DFT results

Compound  Space group  System  Functional  Result
La4Sn2O (lanthanum tin oxide)  I4/mmm, No. 139  119Sn Mössbauer spectrum  r²SCAN  Sn Mössbauer shift δ (w.r.t. CaSnO3 or SnO2) 1.83 mm/s; Mössbauer quadrupole splitting of tin 0.33 mm/s; V_zz(Sn) -3.93 ×10²¹ V/m²; asymmetry parameter of the electric field gradient at Sn 0.00
LaNiRhSbP  P4/nmm, No. 129  -  r²SCAN  ΔH_f -1.0 eV atom⁻¹
LiNbSiO5  C2/c, No. 15  -  r²SCAN  electron mass 3° off the c-axis 0.65 mₑ; m_e* (3° from a*) 1.7 mₑ; electron effective mass m_e* along the b direction 19 mₑ
CuOsO4 (copper osmium oxide)  P2/c, No. 13  -  HSE  calculated E_gap 0.1 eV
SrIn2Bi intermetallic  P4/mmm, No. 123  -  r2SCAN+rVV10  unsigned quadrupole coupling constant (QCC) of In 132 MHz; position of the highest-frequency peak in the indium NQR spectrum 21.3 MHz; V_zz(Bi) 57.6 ×10²¹ V/m²; asymmetry parameter of the electric field gradient at Bi 0.00; unsigned quadrupole coupling constant (QCC) of Bi 587 MHz; position of the highest-frequency peak in the bismuth NQR spectrum 97.9 MHz
C11H8ClN3O  P-1, No. 2  -  r2SCAN+SOC  r2SCAN band gap with spin-orbit coupling 2.40 eV
LaPt2Au3  Imm2  -  r²SCAN  stiffness coefficient c11 214 GPa; stiffness coefficient c12 98.0 GPa; stiffness coefficient c13 135 GPa; stiffness coefficient c22 220 GPa; stiffness coefficient c23 116 GPa; stiffness coefficient c33 198 GPa
Rb3CoAg2H9 (rubidium cobalt silver hydride)  R-3m, No. 166  -  r²SCAN  C_abs/V of a small sphere in water (400–700 nm) 7.2 μm²/μm³; C_abs/V of a small sphere in water (700–1350 nm) 6.4 μm²/μm³